Computed values

crystal & system & theory & remark & segregation energy E$_{seg}$, referenced to the lowest-energy site in bulk Mo (negative means segregation is favorable) [eV] \\
\hline
interstitial O solute at the Σ33 ($\bar{2}$ $\bar{1}$3 5)/($\bar{3}$ $\bar{3}$ 2) asymmetric grain boundary of bcc Mo, θ = 33.6° & MLIP stability rank 57/90 (rank 1 most stable), solute coverage 0.72 atoms/nm² & RPBE & not checked against measurements & -0.84 \\